DFT results

| Formula | System | Functional | Shortest phosphoryl O–Nb bond [Å] | Longest Nb–O bond to the ligand's phosphoryl groups [Å] | r(Nb-oxo) [Å] | Nb–O(hydroxide) bond distance [Å] | Length of the shortest Nb–OH₂ bond [Å] | Longest Nb–OH2 bond length [Å] |
|---|---|---|---|---|---|---|---|---|
| aqueous [NbO(H2PO4)2(OH)(H2O)2] | distorted octahedral, singlet, ligand bound by 2 phosphoryl O, protonated at phosphoryl O ×4; ligand, in any protonation state: phosphate | B3LYP-D4/C-PCM with no outer waters | 2.002 | 2.054 | 1.723 | 1.922 | 2.204 | 2.442 |